formula & space group & method & result \\
\hline
C17H12ClNO5 & P-1 & r²SCAN+rVV10 & average Bader volume of C 9.2 Å³; average Bader volume of H 6.3 Å³; average Bader volume of O 16.4 Å³; average Bader volume of N 10.8 Å³; average Bader volume of Cl 29.9 Å³ \\
AgTi2 & Cmcm, #63 & r2SCAN & plasma frequency 2.54 eV; rms electron group velocity at EF 2.29 ×10⁵ m/s; product of resistivity and mean free path 19.5 ×10⁻¹⁶ Ω m²; ωp,min 1.23 eV; largest principal plasma frequency 3.14 eV; resistivity scaling figure of merit ρλ for the best axis 13.8 ×10⁻¹⁶ Ω m² \\
CeCl8Rb2 & C2/m, #12 & r²SCAN+rVV10 & mean Bader charge on rubidium atoms 0.89 e; mean Bader charge on cerium atoms 2.22 e; mean Bader charge on chlorine atoms -0.50 e \\
CaNp4O12 & C2/m, #12 & HSE06 & calculated energy gap 2.5 eV \\
CsCu2F7Tl2 & I4/mmm, #139 & r²SCAN+U & calculated smallest direct gap 2.01 eV; calculated energy gap including spin-orbit interaction 2.01 eV \\
Au3MgZn2 & P4/mmm, #123 & r2SCAN & average Bader volume of Mg 5.6 Å³; average Bader volume of Au 22.9 Å³; average Bader volume of Zn 11.5 Å³ \\
Ba3Cu2Ga2 & C2/m & r2SCAN & average Bader volume of Ba 31.4 Å³; average Bader volume of Cu 25.4 Å³; average Bader volume of Ga 34.7 Å³ \\
AuSb & Cm, #8 & r2SCAN & calculated energy gap 0.0 eV \\
CaInBi & Cmcm & r²SCAN+rVV10 & average volume per atom 32 Å³/atom \\
Ag4Ba3Sn4 & Immm, #71 & r2SCAN & distance between the nearest silver and tin atoms 2.77 Å; distance between the nearest barium and silver atoms 3.65 Å \\
Mg23SnY6 & Fm-3m, #225 & r2SCAN & density of states at the Fermi level 0.55 per eV per atom \\
AgBaCl6Mg & C2, #5 & r²SCAN+rVV10 & calculated energy gap 0.6 eV \\